r2SCAN meta-GGA run on CaPt2Ga5 (space group Immm) finished: Ca-3d N(EF) per eV per Ca atom = 0.17, Pt-5d N(EF) per eV per Pt atom = 0.17, Ga-4s N(EF) per eV per Ga atom = 0.041, Ga-4p N(EF) per eV per Ga atom = 0.22
r²SCAN+rVV10 shifted to the HSE06 gap run on C11H9N5O (space group P21) finished: principal refractive index at 589 nm (25° from a) = 1.73, refractive index nb at 589 nm = 1.89, principal index of refraction at λ = 589 nm with vibration direction 37° from c = 1.96
r2SCAN meta-GGA run on Ag3AlMg2 (space group Cmcm) finished: Ag 4d orbital occupancy per atom = 9.8, barycentre of the filled part of the Ag 4d band referenced to the Fermi energy = -5.34 eV, Al 3p orbital occupancy per atom = 3.2, barycentre of the filled part of the Al 3p band referenced to the Fermi energy = -2.97 eV
r2SCAN meta-GGA run on Ge4Pt5Sr2 (space group Fmmm) finished: Pt 5d orbital occupancy per atom = 9.1, barycentre of the filled part of the Pt 5d band referenced to the Fermi energy = -3.92 eV, Ge 4s orbital occupancy per atom = 1.5, barycentre of the filled part of the Ge 4s band referenced to the Fermi energy = -9.31 eV, Ge 4p orbital occupancy per atom = 3.0, barycentre of the filled part of the Ge 4p band referenced to the Fermi energy = -4.07 eV
r2SCAN meta-GGA run on InNiPdPt (space group F-43m) finished: L* = 78, a* value = -4, color parameter b* = 0.00, CIE 1976 a,b chroma = 4
r²SCAN+U run on V3O5F (space group P21) finished: EFG tensor eigenvalue Vzz for F = -7.97 ×10²¹ V/m², ηQ(F) = 0.38
HSE06 hybrid DFT run on CrF6Fr2Tl (space group Fm-3m) finished: largest unsigned sphere-projected magnetic moment among chromium sites = 2.44 Bohr magnetons
r2SCAN meta-GGA run on Ba2O7Ta2 (space group Cmcm) finished: B = 94.4 GPa
r2SCAN meta-GGA run on hcp Hf (space group P63/mmc) finished: Hf 5d orbital occupancy per atom = 3.0, barycentre of the filled part of the Hf 5d band referenced to the Fermi energy = -1.80 eV
r²SCAN+U+rVV10 run on Na3Tl3CoBr8 (space group R-3m) finished: Co-site μ_spin magnitude (incl. SOC) = 2.70 Bohr magnetons
r2SCAN meta-GGA run on BaPdSn2 (space group Cmcm), recoil-free γ-ray resonance absorption by tin-119 finished: mean IS (vs. CaSnO3 or SnO2) = 2.04 mm/s
r2SCAN meta-GGA run on U2Ru3Be (space group R-3m) finished: average net Bader charge per U atom = 1.03 e, average net Bader charge per Ru atom = -1.16 e, average net Bader charge per Be atom = 1.40 e
r²SCAN+U run on Cl6Li3V (space group C2) finished: E_form = -1.83 eV per atom
r²SCAN+rVV10 run on C7H6CuIN4 (space group P-1) finished: E_form = 0.02 eV per atom
r2SCAN meta-GGA run on Ca2ZnAl (space group P4/mmm) finished: average net Bader charge per Ca atom = 1.28 e, average net Bader charge per Zn atom = -1.10 e, average net Bader charge per Al atom = -1.47 e
r2SCAN meta-GGA run on AuCuTa (space group P-6m2) finished: hyperbolic bandwidth = 0.14 eV, average imaginary part of the interband relative permittivity (800–2500 nm) = 19
r2SCAN meta-GGA run on AsSc6Se2Te3 (space group C2/m) finished: average imaginary part of the interband relative permittivity (800–2500 nm) = 15
r²SCAN+rVV10 run on As2Ca2Hg (space group Cmc21) finished: Hg 5d orbital occupancy per atom = 9.9, mean energy of the filled mercury 5d states measured from the valence band edge = -7.55 eV, As 4s orbital occupancy per atom = 1.8, mean energy of the filled arsenic 4s states measured from the valence band edge = -10.51 eV, As 4p orbital occupancy per atom = 4.7, mean energy of the filled arsenic 4p states measured from the valence band edge = -2.06 eV
r²SCAN+rVV10 run on C20H15N2OP (space group P-1) finished: DOS effective mass md* of the conduction band = 9.9 m0, conduction-band effective DOS at 300 K = 7.9e+20 per cm³, energy offset of the second conduction band from the first = 0.00 eV, effective mass (holes) = 15 m0, hole DOS mass mdh = 10 m0, NV (300 K) = 7.9e+20 per cm³
r²SCAN+rVV10 run on AuCeRbTe3 (space group Cmcm) finished: average volume of rubidium atoms by Bader partitioning = 28.2 Å^3, average volume of cerium atoms by Bader partitioning = 20.8 Å^3, average volume of gold atoms by Bader partitioning = 26.5 Å^3, average volume of tellurium atoms by Bader partitioning = 41.9 Å^3
r2SCAN meta-GGA run on Ga2Sn3Y3 (space group Cmcm), recoil-free γ-ray resonance absorption by tin-119 finished: mean IS (vs. CaSnO3 or SnO2) = 1.99 mm/s
r²SCAN+rVV10 run on Ca5MgN (space group Immm) finished: EFG tensor eigenvalue Vzz for Mg = 0.89 ×10²¹ V/m², ηQ(Mg) = 0.75, Mg NQCC (absolute value) = 4.29 MHz, highest pure quadrupole resonance frequency of magnesium = 1.18 MHz, EFG tensor eigenvalue Vzz for N = 1.02 ×10²¹ V/m², ηQ(N) = 0.51
r2SCAN meta-GGA run on PuPoO4 (space group I41/amd) finished: E(VB) − E(VB−1) in the spin channel of the valence-band maximum = 0.14 eV
r²SCAN+rVV10 run on PuSe6Tl3Y2 (space group C2/m) finished: Tl 6s orbital occupancy per atom = 1.9, mean energy of the filled thallium 6s states measured from the valence band edge = -4.77 eV, Tl 6p orbital occupancy per atom = 0.9, Y 4d orbital occupancy per atom = 1.7, Pu 6d orbital occupancy per atom = 2.1, Pu 5f orbital occupancy per atom = 5.3
r2SCAN meta-GGA run on GaIn5Y2 (space group Pbam) finished: volume per atom = 23.8 A^3/atom
r2SCAN meta-GGA run on Y2NiB10 (space group Pbam) finished: free-carrier plasma energy without interband screening = 3.26 eV, smallest eigenvalue of the unscreened plasma frequency tensor = 2.70 eV, lowest bulk plasmon energy = 19.52 eV, solar absorptance of an opaque sample = 54 %, daylight transmission at 10 nm thickness = 35 %, hyperbolic bandwidth = 0.00 eV
r2SCAN meta-GGA run on CuInTi (space group P63/mmc) finished: imaginary dielectric function ε2 (interband only) at 3 eV = 8.5, imaginary dielectric function ε2 (interband only) at 5 eV = 12
r²SCAN shifted to the HSE06 gap + SOC run on AgNpO4 (space group P21/c) finished: theoretical absorption onset energy minus bandgap = 0.11 eV, threshold energy for direct absorption of 10 per micrometer = 1.92 eV, 589 nm absorption coefficient due to k-conserving transitions = 30 per μm, photovoltaic efficiency limit of a 0.5 μm film from direct optical transitions = 23.0 %
r²SCAN+rVV10 run on La6S3Se2Te (space group C2/m) finished: electronic DOS at the Fermi energy = 0.44 per eV per atom
r²SCAN+rVV10 run on BaCl6PbSn (space group P42nm) finished: distance to the convex hull = 109 meV per atom, cohesive energy per atom = 3.65 eV per atom, theoretical density = 3.63 g cm⁻³, formation enthalpy with spin-orbit coupling = -1.756 eV per atom
r²SCAN+rVV10 run on Ba2Pd3AuSb4 (space group P-4m2) finished: Fermi-level DOS including spin-orbit effects = 0.47 per eV per atom
r2SCAN meta-GGA run on V4Cr2Zn3C3 (space group C2/c) finished: electronic DOS at the Fermi energy = 0.33 per eV per atom